{"compound": "Mg2Pd2In3", "space_group": "C2/m", "system": "(100) surface, 9.1 Å film", "method": "HSE06", "remark": "doubtful: it includes the strain energy of another functional's geometry", "E_surf [J/m²]": 0.90}
{"compound": "In5AlAs6", "space_group": "P31m", "system": "(10-10) surface plane, slab thickness = 6.4 Å", "method": "r2SCAN+D3(BJ)", "E_surf [J/m²]": 0.70}
{"compound": "ZnIr2Sn2", "space_group": "P-3m1", "system": "(11-20) surface plane, slab thickness = 8.7 Å", "method": "r2SCAN", "E_surf [J/m²]": 1.19}
{"compound": "CsBeCl3", "space_group": "C2/m", "system": "(110) surface plane, slab thickness = 20.9 Å", "method": "PBEsol", "E_surf [J/m²]": 0.11}
{"compound": "BiGaSe3", "space_group": "P21/m", "system": "(010) surface plane, slab thickness = 11.7 Å", "method": "LDA", "remark": "doubtful: it includes the strain energy of another functional's geometry", "E_surf [J/m²]": 0.30}
{"compound": "Rh", "space_group": "Fm-3m", "system": "(001) surface, 13.2 Å film", "method": "r2SCAN", "E_surf [J/m²]": 2.60}
{"compound": "Sr4Zn", "space_group": "I4/m", "system": "(101) surface plane, slab thickness = 14.9 Å", "method": "vdW-DF-cx", "remark": "doubtful: it includes the strain energy of another functional's geometry", "E_surf [J/m²]": 0.82}
{"compound": "CdSiP2", "space_group": "I-42d", "system": "(110) surface, 14.0 Å film", "method": "HSE06", "E_surf [J/m²]": 0.78}
{"compound": "YbNi2P2", "space_group": "I4/mmm", "system": "(100) surface plane, slab thickness = 11.5 Å", "method": "HISS", "remark": "doubtful: it includes the strain energy of another functional's geometry", "E_surf [J/m²]": 1.37}
{"compound": "BaPdO3", "space_group": "C2/m", "system": "(010) surface plane, slab thickness = 11.3 Å", "method": "PBEsol", "E_surf [J/m²]": 0.71}
{"compound": "LaZnSi", "space_group": "P-6m2", "system": "(11-20) surface, 23.0 Å film", "method": "PET-OMAD-S (machine-learned potential)", "E_surf [J/m²]": 1.08}
{"compound": "CaMg3Zn", "space_group": "P21/m", "system": "(001) surface plane, slab thickness = 7.8 Å", "method": "PBEsol", "E_surf [J/m²]": 0.71}
{"compound": "MoPt3Cu2", "space_group": "P4/mmm", "system": "(110) surface plane, slab thickness = 11.7 Å", "method": "PET-MAD-S 1.6 (machine-learned potential)", "E_surf [J/m²]": 2.33}
{"compound": "Sr2PdCuAs4", "space_group": "Amm2", "system": "(010) surface plane, slab thickness = 11.0 Å", "method": "PET-OMAD-S (machine-learned potential)", "E_surf [J/m²]": 0.75}
{"compound": "MnFe3PtNi3", "space_group": "P4mm", "system": "(110) surface plane, slab thickness = 5.5 Å", "method": "HSE06", "remark": "doubtful: it includes the strain energy of another functional's geometry", "E_surf [J/m²]": 1.95}
{"compound": "KScSeTe", "space_group": "R3m", "system": "(11-20) surface, 8.2 Å film", "method": "PET-OMAD-S+D3(BJ) (machine-learned potential)", "E_surf [J/m²]": 0.72}